When Br2 Cs6 I2 S1 (#12) is calculated with r²SCAN+rVV10, the V$_{zz}$(S) is 0.70 ×10²¹ V/m², the EFG asymmetry (S) is 0.02, the magnitude of the S quadrupole coupling constant is 1.17 MHz, the S NQR frequency ν$_{NQR}$ (highest line) is 0.587 MHz, the V$_{zz}$(I) is 1.00 ×10²¹ V/m² and the EFG asymmetry (I) is 0.86.
We ran r²SCAN+rVV10 on Ag2 Cl6 Ir1 K1 (#148) and found that its V$_{zz}$(Cl) is 16.7 ×10²¹ V/m², its EFG asymmetry (Cl) is 0.21, its magnitude of the Cl quadrupole coupling constant is 32.9 MHz and its Cl NQR frequency ν$_{NQR}$ (highest line) is 16.6 MHz.
We ran DFT-r2SCAN on HfCo3Si2 (P6/mmm) and found that its V$_{zz}$(Hf) is 4.18 ×10²¹ V/m², its EFG asymmetry (Hf) is 0.00, its magnitude of the Hf quadrupole coupling constant is 341 MHz, its Hf NQR frequency ν$_{NQR}$ (highest line) is 73.0 MHz, its V$_{zz}$(Co) is -0.51 ×10²¹ V/m² and its EFG asymmetry (Co) is 0.30.
When C$_{12}$H$_{8}$CuN$_{4}$O$_{2}$ (#2) is calculated with r²SCAN+rVV10, the V$_{zz}$(Cu) is -7.31 ×10²¹ V/m², the EFG asymmetry (Cu) is 0.12, the magnitude of the Cu quadrupole coupling constant is 38.9 MHz and the Cu NQR frequency ν$_{NQR}$ (highest line) is 19.5 MHz.
When Au1 Ca2 In1 (#123) is calculated with DFT-r2SCAN, the V$_{zz}$(Ca) is -0.13 ×10²¹ V/m², the EFG asymmetry (Ca) is 0.00, the magnitude of the Ca quadrupole coupling constant is 0.130 MHz, the Ca NQR frequency ν$_{NQR}$ (highest line) is 0.028 MHz, the V$_{zz}$(In) is -9.56 ×10²¹ V/m² and the EFG asymmetry (In) is 0.00.
When In1 O1 Y3 (#2) is calculated with r²SCAN+rVV10, the V$_{zz}$(In) is 6.17 ×10²¹ V/m², the EFG asymmetry (In) is 0.63, the magnitude of the In quadrupole coupling constant is 115 MHz, the In NQR frequency ν$_{NQR}$ (highest line) is 18.6 MHz, the V$_{zz}$(O) is 0.95 ×10²¹ V/m² and the EFG asymmetry (O) is 0.74.
We ran DFT-r2SCAN on Co1 Cs1 Os1 P2 (#119) and found that its V$_{zz}$(Cs) is -10.8 ×10²¹ V/m², its EFG asymmetry (Cs) is 0.00, its magnitude of the Cs quadrupole coupling constant is 0.892 MHz, its Cs NQR frequency ν$_{NQR}$ (highest line) is 0.191 MHz, its V$_{zz}$(Co) is -1.08 ×10²¹ V/m² and its EFG asymmetry (Co) is 0.00.
We ran DFT-r2SCAN on Be2 K2 O11 Si3 Zn2 (#74) and found that its V$_{zz}$(Zn) is 4.26 ×10²¹ V/m², its EFG asymmetry (Zn) is 0.92, its magnitude of the Zn quadrupole coupling constant is 12.6 MHz, its Zn NQR frequency ν$_{NQR}$ (highest line) is 3.37 MHz, its V$_{zz}$(Be) is 0.26 ×10²¹ V/m² and its EFG asymmetry (Be) is 0.81.
When Al1 P1 Sr1 (#62) is calculated with DFT-r2SCAN, the V$_{zz}$(Sr) is 2.90 ×10²¹ V/m², the EFG asymmetry (Sr) is 0.42, the magnitude of the Sr quadrupole coupling constant is 21.4 MHz, the Sr NQR frequency ν$_{NQR}$ (highest line) is 3.52 MHz, the V$_{zz}$(Al) is 2.37 ×10²¹ V/m² and the EFG asymmetry (Al) is 0.19.
We ran r²SCAN+rVV10 on C$_{6}$H$_{6}$B$_{2}$O$_{4}$F$_{2}$ (#2) and found that its V$_{zz}$(B) is 3.00 ×10²¹ V/m², its EFG asymmetry (B) is 0.31, its magnitude of the B quadrupole coupling constant is 2.94 MHz, its B NQR frequency ν$_{NQR}$ (highest line) is 1.49 MHz, its V$_{zz}$(F) is 27.1 ×10²¹ V/m² and its EFG asymmetry (F) is 0.16.
When Au3 Mg2 (#139) is calculated with DFT-r2SCAN, the V$_{zz}$(Mg) is 0.23 ×10²¹ V/m², the EFG asymmetry (Mg) is 0.00, the magnitude of the Mg quadrupole coupling constant is 1.12 MHz and the Mg NQR frequency ν$_{NQR}$ (highest line) is 0.337 MHz.
We ran r²SCAN+rVV10 on Au1 Ba1 La1 Se3 (#63) and found that its V$_{zz}$(Ba) is -2.70 ×10²¹ V/m², its EFG asymmetry (Ba) is 0.52, its magnitude of the Ba quadrupole coupling constant is 15.4 MHz, its Ba NQR frequency ν$_{NQR}$ (highest line) is 8.03 MHz, its V$_{zz}$(La) is 3.32 ×10²¹ V/m² and its EFG asymmetry (La) is 0.37.
We ran DFT-r2SCAN on Ge1 Sc1 Ti1 (#129) and found that its V$_{zz}$(Sc) is -2.12 ×10²¹ V/m², its EFG asymmetry (Sc) is 0.19, its magnitude of the Sc quadrupole coupling constant is 11.3 MHz, its Sc NQR frequency ν$_{NQR}$ (highest line) is 2.41 MHz, its V$_{zz}$(Ti) is 0.36 ×10²¹ V/m² and its EFG asymmetry (Ti) is 0.73.
When Co2 Cs1 S2 (#139) is calculated with DFT-r2SCAN, the V$_{zz}$(Cs) is -10.2 ×10²¹ V/m², the EFG asymmetry (Cs) is 0.00, the magnitude of the Cs quadrupole coupling constant is 0.842 MHz, the Cs NQR frequency ν$_{NQR}$ (highest line) is 0.180 MHz, the V$_{zz}$(Co) is 0.90 ×10²¹ V/m² and the EFG asymmetry (Co) is 0.00.
When MgHfSn2 (R-3m) is calculated with DFT-r2SCAN, the V$_{zz}$(Mg) is -0.67 ×10²¹ V/m², the EFG asymmetry (Mg) is 0.00, the magnitude of the Mg quadrupole coupling constant is 3.23 MHz, the Mg NQR frequency ν$_{NQR}$ (highest line) is 0.969 MHz, the V$_{zz}$(Hf) is 9.56 ×10²¹ V/m² and the EFG asymmetry (Hf) is 0.00.
When CaPtGa (Pnma) is calculated with DFT-r2SCAN, the V$_{zz}$(Ca) is 1.28 ×10²¹ V/m², the EFG asymmetry (Ca) is 0.03, the magnitude of the Ca quadrupole coupling constant is 1.27 MHz, the Ca NQR frequency ν$_{NQR}$ (highest line) is 0.272 MHz, the V$_{zz}$(Ga) is 3.62 ×10²¹ V/m² and the EFG asymmetry (Ga) is 0.64.